1. Ba2TaSnO6 in P4/mmm, #123, uniaxially strained by +0.75% along [110]: HSE06 mean atomic volume 14.5 Å³ per atom
2. scandium(III) selenide in P-3m1, #164: rev-vdW-DF2 mean atomic volume 24.2 Å³ per atom
3. ordered ScGa0.5Al1.5P3 in P31m, #157: r²SCAN mean atomic volume 22.3 Å³ per atom
4. Si3GeSn2 in I-4m2, +2% biaxial strain in the (001) plane: r²SCAN mean atomic volume 25.8 Å³ per atom
5. BaMgAg2Ga in Imm2, #44: r²SCAN mean atomic volume 24.9 Å³ per atom
6. NbNiGe in I4/mmm, #139: PET-OMat-S (machine-learned potential) mean atomic volume 14.6 Å³ per atom
7. Ti3NiPd2Ge3 in Amm2, +1.5% uniaxial strain along [100]: HSE06 mean atomic volume 14.9 Å³ per atom
8. B2NP in P-4m2, #115, 2 GPa: TPSSh mean atomic volume 8.6 Å³ per atom